Task: estimate the r2SCAN ΔSCF on HSE06 geometries result for a Si atom (bonded to 2 O at 1.62 to 1.84 Å and 2 C at 1.85 to 1.87 Å; 1.9 Å from the defect's centre; 0.7 Å into the 4H-SiC from the interface) at a C vacancy (charge +2; 0.8 Å into the 4H-SiC from the interface) in a stack of heterostructure of SiO2 on 4H-SiC with (11-20) substrate orientation (remark: atoms' shifts narrowly missed their lab check; one small model of the interface; atoms move off their sites; the frozen core made Si's shifts 12% too large in test molecules).
Answer: Si 2p CLS vs. the mean BE inside defect-free 4H-SiC 2.82 eV

Task: estimate the r2SCAN ΔSCF on HSE06 geometries result for a Si atom (bonded to 3 Si at 2.32 to 2.36 Å and 1 Ge at 2.39 Å; 3.9 Å from the defect's centre; 6.3 Å into the Si0.75Ge0.25 from the interface) at a Ge vacancy (charge -1; spin moment 1 μB; 6.3 Å into the Si0.75Ge0.25 from the interface) in a stack of SiO2 on Si0.75Ge0.25(001) pseudomorphic to Si (remark: atoms' shifts narrowly missed their lab check; one small model of the interface; the alloy is an ordered stand-in; the mean of any spin-split line; the frozen core made Si's shifts 12% too large in test molecules).
Answer: ΔBE (Si 2p, same atom, with defect minus without) -0.58 eV

Q: What does PBEsol ΔSCF on r2SCAN geometries give for the point defect Ni_i in 4H-SiC (4H polytype, charge 0, atom: Si with 4 C at 1.86 to 1.97 Å and 1 Ni at 2.26 Å, 2.3 Å from the defect) (remark: such values missed their lab check; the frozen core may make Si's shifts 10 to 20% too large)?
A: The Si 2p core-level shift relative to the same site in the perfect crystal is 0.11 eV and the Si 2p BE shift referenced to the mean over Si sites in the pristine host is 0.09 eV.

Q: What does r2SCAN ΔSCF on HSE06 geometries give for a Si atom (bonded to 4 Si at 2.31 to 2.35 Å; 4.0 Å from the defect's centre; 4.2 Å into the Si from the interface) at a Si vacancy (charge -1; spin moment 1 μB; 0.9 Å into the Si from the interface) in a stack of SiO2/Si(111) (remark: atoms' shifts narrowly missed their lab check; one small model of the interface; the mean of any spin-split line; the carrier is trapped on other atoms nearby; the frozen core made Si's shifts 12% too large in test molecules; not converged with the cell's size)?
A: The ΔBE (Si 2p, same atom, with defect minus without) is -0.52 eV.